compound  symmetry  system  theory  remark  result  measured
tetragonal iron phosphide Fe₃P  I4̄, No. 82  -  PBE  -  average DOS within approximately ±0.4 eV of the Fermi level 0.914 states/eV per atom; spin polarization P close to the Fermi level -32.59 %; maximum local spin moment 2.210 μ_B  ordered moment 2.12 μB (Fe3P type, for Fe, Fe(I) site, neutron diffraction)
AlB2-type HfB2  P6/mmm  under +1.6% of biaxial strain in the (0001) plane  LAK  -  average DOS within approximately ±0.4 eV of the Fermi level 0.085 states/eV per atom  -
2H-TaS2  P63/mmc  neutral Ta vacancy, 24-atom cell  PBE+D3(BJ)  doubtful  average DOS within approximately ±0.4 eV of the Fermi level 0.589 states/eV per atom  -
tetragonal tungsten germanide WGe₂  I4/mmm, No. 139  Al dopant on a Ge site, 1 in 18  PBE  -  average DOS within approximately ±0.4 eV of the Fermi level 0.287 states/eV per atom  -
cubic copper cobalt sulfide CuCo₂S₄  Fd3̄m, No. 227  Si dopant on a Co site, 12.5% Si  LDA  -  average DOS within approximately ±0.4 eV of the Fermi level 0.487 states/eV per atom  -
NiS  P-3m1  neutral S-on-Ni antisite, 36-atom cell  PBEsol  -  average DOS within approximately ±0.4 eV of the Fermi level 0.738 states/eV per atom  -
orthorhombic thorium titanium boride ThTiB₄  Cmmm, No. 65  -  AM05  -  average DOS within approximately ±0.4 eV of the Fermi level 0.339 states/eV per atom  -
post-perovskite IrCaO₃  -  F dopant on an O site (5-fold site), 1 in 18  PBEsol  -  average DOS within approximately ±0.4 eV of the Fermi level 0.467 states/eV per atom; spin polarization P close to the Fermi level -3.21 %; total spin moment m_s of the cell 1.381 μ_B; maximum local spin moment 0.124 μ_B  -
B1 HfC  -  -  PBEsol  -  average DOS within approximately ±0.4 eV of the Fermi level 0.149 states/eV per atom  -
orthorhombic Ti₄CSe  F222, No. 22  -  PBEsol  -  average DOS within approximately ±0.4 eV of the Fermi level 0.867 states/eV per atom  -
Cr3Si-type PtMo₃  -  -  PBEsol  -  average DOS within approximately ±0.4 eV of the Fermi level 0.981 states/eV per atom  -
orthorhombic Zr₂CN  Pmmm, No. 47  O dopant on a N site, under +3% of biaxial strain in the (100) plane ({110} on the underlying cubic axes), 1 in 8  r²SCAN  -  average DOS within approximately ±0.4 eV of the Fermi level 0.256 states/eV per atom  -